[hybrid DFT (HSE06)] AlN, hafnium substitutional on aluminum complexed with a hafnium substitutional on aluminum, charge -1, spin 1/2, about Cs symmetry, nucleus: Al with 4 N at 1.86 to 1.90 Å, 3.3 Å from the atom with the most spin, mean of 2 alike (remark: the isotropic part lacks core polarization): isotropic component of the aluminum-27 hyperfine interaction = 17.1 MHz, b(²⁷Al) = (A_∥ − A_iso)/2 = 1.30 MHz
[HSE06 on r²SCAN geometries] Sb-doped ZnTe (F-43m, 6.25% of Te sites substituted, 1.1×10²¹ cm⁻³), periodic array of neutral dopants, at the undoped r2SCAN+rVV10 lattice, no spin-orbit coupling (remark: not checked against measurements): Sb p level center in the VB relative to the VBM = -0.77 eV, bottom of the Sb p level in the valence band (above the valence band edge) = -0.77 eV, E_top of the Sb p valence-band level, E − E_VBM = -0.77 eV, occupancy of the Sb-derived p level in the VB = 100 %, share on Sb of the Sb p level in the valence band = 34 %
[r²SCAN+rVV10] (101) surface of α-cristobalite SiO₂ with 4.9 Q³ silanols/nm², band of the symmetric Ru-C stretch of C bonded to O and Ru (one mode per cell) at the reacting site before the step O-Ru(C5H5)(CO)2* + H2O → O-Ru(OH)(CO)2* + CpH (earlier: RuCpEt(CO)2 binds at O-H and loses Et as C2H6), 1.6 nm² cell (remark: not checked against measurements; less sure, as it couples to atoms that were held): per-cell infrared absorption intensity for light polarized normal to the surface = 0.0 km/mol
[r²SCAN+rVV10] adsorbate-free (100) surface of Si₀.₅Ge₀.₅ with p(2×2)-ordered tilted dimers, As atom (bonded to 3 H, and to Si of the surface) of intact adsorbed AsH3, coverage 0.82 per nm² (remark: one random arrangement of the alloy; at best metastable, as a reacted form is lower): minimum As–H bond length = 1.50 Å, length of the longest arsenic–hydrogen bond = 1.51 Å, bond length between adsorbate As and surface Si = 2.42 Å, height above the topmost non-hydrogen atom of the adsorbate-free surface = 1.4 Å
[r²SCAN ΔSCF on r²SCAN+rVV10 geometries] Ru(0001), with a full layer of H in fcc hollows, C atom (in C12H33HfN4, which has no bond to the surface; bonded to 3 H and N; C-N 1.45 Å; one of 3 alike) of reacted Hf(NEtMe)4 (turned into C12H33HfN4 (with H from the slab, with no bond to the surface)), coverage 0.63 per nm² (remark: its lab check passed, but had no case like this; other products may be lower; the hole is probably overscreened in this small cell; a charge-transfer final state, so the main line may lie higher): C 1s BE (vs. E_F, one-point calibration to experiment) = 287.15 eV
[r²SCAN+rVV10] zinc blende Al0.67Sc0.33N with As on 4.17% of the anion sites, stress-free, one quasi-random Al32Sc16N46As2 cell: effective coordination number of As = 4.0, mean bond distance of As to its bonded neighbours = 2.328 Å
[r²SCAN on HSE06 geometries] monoclinic HfO₂, magnesium substitutional on hafnium complexed with a tin substitutional on hafnium, charge -1, spin 1/2, about C1 symmetry, nucleus: O with 3 Hf at 2.03 to 2.16 Å, 2.81 Å from the atom with the most spin (remark: this charge is never the stable one): ¹⁷O quadrupolar coupling constant C_Q = -1.15 MHz, atomic spin population (Voronoi partitioning) = 0.050 electrons
[r²SCAN+rVV10] hydroxylated wurtzite ZnO(0001) with 5.6 bridging OH/nm², reaction OH* + H2O2 → OOH* + H2O (surface group's replacement), 1.08 nm² cell (remark: not checked against measurements; the polar slab has an unscreened field): adsorption energy of the reactant before it reacts (negative values mean binding) = -1.61 eV
[DFT-PBEsol] cluster of 6 Bi atoms on the bare GaAs(110) surface, lowest form found, unreacted with the surface (remark: the same calculation in r2SCAN+rVV10 missed its lab check): −E_form per atom of the adsorbed cluster, relative to isolated adatoms (positive = stable) = 0.78 eV, reaction energy for cluster(N) → cluster(N−1) + isolated adatom, all adsorbed = 1.22 eV, per-atom atomisation energy of the adsorbed cluster into gas-phase atoms, leaving the clean slab = 2.91 eV, dissociation energy into adsorbed 4-atom and 2-atom clusters = 0.93 eV, dissociation energy into adsorbed 3-atom and 3-atom clusters = 1.87 eV
[r²SCAN+rVV10//rev-vdW-DF2] reaction Co(Me-amd)2(g) + 1/2 CH3OH(g) → Co(s) + 4 HCN(g) + 1/2 CO(g) + 4 CH4(g), Me-amd: N,N'-dimethylacetamidinate (remark: this method missed its lab check, putting depositions too far uphill): electronic energy change of the reaction, ΔE = 3.40 eV, reaction free energy ΔG(T = 200 °C, p_i = 1 bar for each gas) = -1.98 eV, reaction free energy ΔG(T = 300 °C, p_i = 1 bar for each gas) = -2.97 eV, reaction free energy ΔG(T = 400 °C, p_i = 1 bar for each gas) = -3.94 eV
[PBEsol on r²SCAN geometries] La substituting for Ta in amorphous TaN, mean over sites (remark: not checked against measurements; a learned potential made the glass; some hops don't start from their lowest state; some hops differ from the host atom's; only 2 sites gave a value; sites were chosen for an easy hop of the host's atom): attractive interaction energy with a neighbouring Ta vacancy (negative if repulsive) = 1.64 eV
[DFT (r2SCAN)] a-In–Ga–Zn–O with cation ratio In:Ga:Zn = 1:4:1, O atom (bonded to 2 In and 2 Ga; 3.70 Å from the defect) at interstitial H (charge -1; as H on metal; nearest metals Ga at 1.6 Å, Zn at 1.8 Å, Ga at 2.8 Å, Ga at 2.9 Å and Ga at 3.0 Å) (remark: not checked against measurements; a learned potential made the glass; usually not the lowest form at this charge; without the cell's charged background, about 0.2 eV higher per unit of positive charge; with the core hole its sign may differ): O 1s binding energy shift without final-state effects, relative to the O average in the defect-free film = -0.27 eV, O 1s binding energy shift in the initial-state approximation, relative to the same atom without the defect = -0.11 eV
[DFT (r2SCAN)] amorphous InGaZnO₄ quenched at 3 K/ps, O atom (bonded to 1 In, 1 Ga and 2 Zn; 2.86 Å from the defect) at an O vacancy (charge +2; the missing O was bonded to 3 Ga; nearest metals Ga at 1.6 Å, Ga at 2.1 Å, Ga at 2.7 Å, Ga at 2.7 Å and In at 3.2 Å) (remark: such values missed their lab check; a learned potential made the glass; includes a lasting rearrangement of the glass): nuclear quadrupole coupling constant C_Q of ¹⁷O = -2.58 MHz, electric field gradient asymmetry parameter = 0.42
[hybrid DFT (HSE06)] 4H-SiC (P6₃mc), oxygen substitutional on carbon complexed with a titanium substitutional on silicon, 4H polytype, charge +1, spin 1/2, on the hexagonal site of C and the quasi-cubic site of Si, about Cs symmetry, nucleus: Si with 4 C at 1.86 to 1.91 Å, 3.24 Å from the atom with the most spin (remark: the isotropic part lacks core polarization): ²⁹Si HFC A_xx (principal value of smallest magnitude) = -38.6 MHz, ²⁹Si principal hyperfine coupling constant (intermediate in magnitude) = -38.7 MHz, largest-magnitude principal value of the ²⁹Si hyperfine tensor = -43.8 MHz
[LAK on r²SCAN geometries] a-In–Ga–Zn–O with cation ratio In:Ga:Zn = 1:1:4, O atom (bonded to 1 In and 3 Zn at 1.97 to 2.14 Å), defect-free, quenched sample 6 (remark: such values missed their lab check; a learned potential made the glass): nuclear quadrupole coupling constant C_Q of ¹⁷O = -2.06 MHz
[DFT (r2SCAN)] InP (F-43m), ordered alloy with Mn on 1 of 8 In sites, neutral In7MnP8 cell of symmetry F-43m, in tension along [111], other stresses relaxed: magnetic moment per 16-atom cell at 12.5% tensile strain = 4.11 μ_B, magnetic moment per 16-atom cell at 15% tensile strain = 4.14 μ_B, magnetic moment per 16-atom cell at 17.5% tensile strain = 4.16 μ_B, magnetic moment per 16-atom cell at 20% tensile strain = 4.17 μ_B, magnetic moment per 16-atom cell at 22.5% tensile strain = 4.26 μ_B
[DFT (r2SCAN)] Cl diffusion along the Σ13 (320)[001] symmetric tilt grain boundary in fcc Cu (remark: this method missed its lab check; may depend on the cell's width): diffusion barrier of the Cl interstitial or interstitialcy along [001] = 0.84 eV, diffusion barrier of the Cl interstitial or interstitialcy along [23̄0] = 1.35 eV
[RPBE] Si₂N₂O (Cmc2₁), sinoite structure, axes c < b < a, in shear on (001) along [010], other stresses relaxed: true shear stress at a shear strain of 1.4% = 1.83 GPa, true shear stress at a shear strain of 3.5% = 4.55 GPa, true shear stress at a shear strain of 7% = 8.93 GPa, true shear stress at a shear strain of 10.5% = 13.0 GPa, true shear stress at a shear strain of 14% = 16.5 GPa, true shear stress at a shear strain of 17.5% = 19.5 GPa
[DFT (r2SCAN)] InAs (F-43m) with N on 6.25% of the As sites (1.1×10²¹ cm⁻³), periodic array of neutral dopants, at the undoped r2SCAN+rVV10 lattice (remark: not checked against measurements): mean linear eigenstrain of the cell = -1.152 %, fractional lattice constant change divided by dopant number density = -10.37 Å^3, calculated band gap change due to dopant-induced lattice strain alone = 0.190 eV
[r²SCAN+rVV10] otherwise clean GaP(110), reaction C2H5* + H* → C2H6(g) (recombinative desorption) at two bonded surface atoms (Ga-C2H5 and P-H), 1.25 nm² cell: change in the slab's outward dipole per supercell on going from the initial surface to the saddle point = 0.03 e Å, outward dipole of the supercell after the reaction and removal of any gaseous by-product, minus that of the pre-reaction surface = -0.13 e Å
[r²SCAN+rVV10] iron cluster (n = 4) on a monolayer WS₂ support, unreacted with the surface (remark: this method missed its lab check; the flat form isn't level): E(heaped or upright) − E(flat-lying) = -0.59 eV
[r²SCAN+rVV10 on rescaled r²SCAN geometries] Ni₃Si (Pm3̄m), one Cl atom captured by the Si monovacancy, Cl next to 12 Ni, including the vacancy's formation, Cl taken from HCl with release of H2, removed Si referred to the pure element (remark: not checked against measurements): E_sol (no ZPE) = 5.41 eV, E_sol incl. r2SCAN ZPE = 5.39 eV
[r²SCAN+rVV10] Sn-doped antipolar orthorhombic Pbca Hf₀.₅Zr₀.₅O₂ with 6.25% of the cation sites occupied by Sn, clamped to the polar phase's (001) plane at +2% biaxial strain, in its own lowest orientation, one quasi-random Hf15Zr15Sn2O64 cell: effective coordination number of Sn = 6.8, mean bond distance of Sn to its bonded neighbours = 2.147 Å, effective coordination number of Hf = 6.8, mean bond distance of Hf to its bonded neighbours = 2.150 Å, effective coordination number of Zr = 6.8, mean bond distance of Zr to its bonded neighbours = 2.162 Å
[ωB97M-V//ωB97X-D3(BJ)] gaseous SnH3(hmds), name: (bis(trimethylsilyl)amido)trihydridotin: nitrogen 2p content of the orbital vacated by vertical electron removal = 65 %, carbon 2p content of the orbital vacated by vertical electron removal = 22 %, hydrogen 1s content of the orbital vacated by vertical electron removal = 7 %, root-mean-square orbital radius r_rms of the electron removed by vertical ionization = 2.0 Å
[r²SCAN+rVV10] Ge(110) with a monolayer of F (one on each outermost Ge atom), etch step (*Ge)GeF3 + HF(g) → *GeH + GeF4(g) (HF breaking the last Ge-Ge back bond; once the site has reacted with 2 F2), 1.36 nm² cell: Ge-F distance at the transition state (a bond that the reaction forms) = 1.97 Å, Ge-H distance at the transition state (a bond that the reaction forms) = 1.85 Å, scissile F–H bond length in the transition structure = 1.17 Å, scissile Ge–Ge bond length in the transition-state geometry = 2.80 Å, lower limit for the imaginary reaction-coordinate frequency of the activated complex = 855 cm^-1
[DFT (r2SCAN)] wurtzite GaN (P63mc), B on Ga's site next to B on Ga's site, charge +1, C1 symmetry, local vibrational mode: the 9th highest of 13 found about its light atoms, in a phonon gap (remark: its lab check passed, but had no case like this; further local modes may be missing): harmonic frequency shift Δω of the defect with a ¹⁰B–¹⁰B pair relative to ¹¹B–¹¹B = 4.0 cm^-1
[PBEsol on rescaled r²SCAN geometries] RuO₂ (P4₂/mnm), fluorine interstitial, most stable site, F taken from F2 gas (remark: not checked against measurements; run without spin, though r2SCAN would give the crystal moments): E_sol (no ZPE) = 1.73 eV, E_sol incl. r2SCAN ZPE = 1.77 eV
[r²SCAN+rVV10] ZrO₂ in the polar orthorhombic Pca2_1 structure with La replacing 3.12% and Sc replacing 3.12% of the cations, charge-balanced by vacancies on 1.56% of the O sites, stress-free, one quasi-random Zr30LaScO63 cell, uniform polarization reversal through the tetragonal structure (remark: not checked against measurements): switching barrier E_b = 36.0 meV per formula unit, relative energy of the reversed state (initial state = 0, dopants not redistributed) = 23.2 meV per formula unit, c-axis spontaneous polarization, half the polarization change on switching = 48.1 μC cm⁻²
[HSE06-D3//r²SCAN+rVV10] O₃ adsorbed on zb-ZnS(110) with one H₂S per top-layer Zn, 1/3 dissociated into SH and H, coverage 0.82 per nm², reacted: split into O2H (with H from the surface, on S) and SOH (with SH from the surface, on Zn), 1 O-O bond opened (remark: not checked against measurements; other products may be lower): adsorption energy with surface reaction, referenced to the gas-phase molecule (exothermic negative) = -3.65 eV
[DFT (r2SCAN)] Al₃Ni (Pnma), cementite-type structure, axes c < a < b, in shear on (010) along [100], other stresses relaxed: elastic strain energy per atom at a shear strain of 1.4% = 0.6 meV/atom, elastic strain energy per atom at a shear strain of 3.5% = 3.7 meV/atom, elastic strain energy per atom at a shear strain of 7% = 14.9 meV/atom, elastic strain energy per atom at a shear strain of 10.5% = 34.1 meV/atom, elastic strain energy per atom at a shear strain of 14% = 61.0 meV/atom, elastic strain energy per atom at a shear strain of 17.5% = 93.8 meV/atom
[LC-ωPBE-D3(BJ)/SMD//B3LYP-D4] aqueous In–O hydrolysis (cluster: In(OH)₂(H₂O)-OIn(OH)₂(H₂O), model for: In₂O₃, reagent: H2O, assisting species: NH₃), 3 further explicit waters, etchant at 1 mol/L, hydrolysis (remark: this method missed its lab check; rough, as its top isn't a saddle; the metal has fewer neighbors than in many solids, so may react far more easily than its film; the metal may hold too few waters; ωB97M-V's barriers on metals are below measured ones; forms with a further bridge, which can be much lower, were left out): overall free-energy barrier ΔG‡ (25 °C, largest climb from the reactants or any earlier minimum) = 31.9 kJ mol⁻¹, log10 k (Eyring, per bond, k in s⁻¹, 25 °C, 1 M etchant) = 7.2
[DFT (r2SCAN)] one additional F atom incorporated in an amorphous Ti₄₇N₃₃O₂₀ matrix, in one cell, at the most stable site, with nearby atoms Ti 2.05, Ti 2.23, Ti 2.25 Å away (remark: a most stable site has a host atom moved to another place, and a lower one may have been missed; a learned potential made the glass): partial charge on fluorine from Bader analysis = -0.81 e, approximate volume change per added F atom = 10.7 Å^3, change in total magnetic moment of the supercell when F is added = 1.49 μ_B, maximum host-atom displacement (O atom) = 2.69 Å